Calculated properties

1. ordered Cd0.75Hg0.25Te (space group Amm2): MS-PBEl cell volume per atom 37.4 Å³ per atom
2. LaIrAl2 (space group R3m), (11-20) facet, film thickness 6.5 Å: GGA-PBEsol calculated electronic band gap 0.00 eV
3. Sr2AuAl7 (space group P4mm), neutral Au self-interstitial (Au(i)), 40-atom supercell: HSE density of electronic states g(E) within roughly 0.4 eV on either side of the Fermi level 0.259 states/eV per atom
4. Cu2HgSiTeS3 (space group Cm): HSE heat of formation -0.41 eV atom⁻¹
5. Ni6TiSiGe3 (space group P-6m2): MACE-MPA-0 (machine-learned potential) G_VRH 60.14 GPa, E_VRH 160.6 GPa, C11 245.9 GPa, C12 129.8 GPa, C13 131.3 GPa, C33 197.6 GPa
6. Hf2ZrNbN4 (space group I-4m2), (100) facet, film thickness 4.5 Å: HSE (remark: doubtful: it includes the strain energy of another functional's geometry) surface energy σ 1.43 J m⁻²
7. PH4I (space group P4/nmm), 2D form, 2-layer: HSE06+D3 ionization potential 7.25 eV
8. HfRu3C (space group Pm-3m), B incorporated on the C sublattice (B(C)), substitution level 1/8: HSE (remark: doubtful: it includes the strain energy of another functional's geometry) ΔE_sub -0.92 eV